Q: What does transition-state theory on r2SCAN+rVV10 give for tetrakis(dimethylamido)hafnium adsorbed on a full inhibitor layer of HCOOH (bound by HCOOH + OH* → CHO2* + H2O; 4.1 per nm²), less one molecule per cell, on OH-terminated amorphous SiO2 (4.1 OH nm⁻²) (1.45 nm² cell) (remark: not checked against measurements; one patch of a glass that a learned potential made; the slab has a lower form; with estimated vibrations)?
A: The Arrhenius parameter E_a of molecular desorption at 250 °C is 0.99 eV, the log10 of the attempt frequency for molecular desorption in s⁻¹ at 250 °C is 22.3, the log10 of the first-order rate constant for molecular desorption in s⁻¹ at 150 °C is 10.4 and the log10 of the first-order rate constant for molecular desorption in s⁻¹ at 250 °C is 12.7.